Simulation summary

r2SCAN meta-GGA predicts that InAl4P4Sb (R3m) (+3% uniaxial deformation along [11-20]) has a ⟨ε⊥⟩ of -0.756 %.
r2SCAN meta-GGA predicts that stannite Cu2HgSnS4 (+1% uniaxial deformation along [110]) has a ⟨ε⊥⟩ of -0.326 %.